DFT results

At the PET-OMAD-S (machine-learned potential) level, Pb4Ag in Ccce, no. 68 shows an ω_max(Γ) of the simulation cell of 121.3 cm⁻¹.